First-principles data

We ran RPBE on an adatom of ruthenium on the (001)-oriented surface of Os2Al3-type Ru2Al3 terminated by aluminum atoms (unreconstructed, termination with the lowest surface energy) (remark: the same calculation in r2SCAN missed its lab check on pure metals' adatoms; uses lower magnetic states in which it wasn't relaxed) and found that its migration barrier is 1.34 eV and its activation energy of diffusion, formation plus migration (stoichiometric crystal at 300 °C) is 3.16 eV.